With DFT (r2SCAN), we obtain for the Mo$_{\mathrm{Fe}}$ defect in tetragonal NiFeCaSi$_{2}$ (I$\bar{4}$m2) (on 1 of 5 sublattice sites) a near-Fermi-level density of states (DOS, window half-width ≈ 0.4 eV) of 0.496 states/eV per atom. Calculations on the V$_{\mathrm{Sb}}^{0}$ defect in tetragonal Sn$_{3}$Sb$_{2}$As (I4/mmm) (cell size N$_{atoms}$ = 30) with r²SCAN+D3(BJ)-ATM+SOC yield a near-Fermi-level density of states (DOS, window half-width ≈ 0.4 eV) of 0.441 states/eV per atom.